Simulation summary

| compound | system | theory | remark | core-level Ga 2p binding-energy shift (relative to its element's mean in the defect-free film) [eV] |
|---|---|---|---|---|
| amorphous InGaZnO4 | Ga atom (neighbours O at 1.83, 1.85 and 1.90 Å; H at 1.58 Å; nearest metal Ga at 3.09 Å; 1.58 Å from the defect) at an O vacancy holding one H (charge +1; as H on metal; the missing O was bonded to 1 In and 3 Ga; nearest metals Ga at 2.0 Å, Ga at 2.3 Å, Ga at 2.4 Å, In at 2.5 Å and Ga at 3.7 Å) | LAK ΔSCF on r2SCAN geometries | not checked against measurements; a learned potential made the glass; without the cell's charged background, about 0.2 eV higher per unit of positive charge | -0.08 |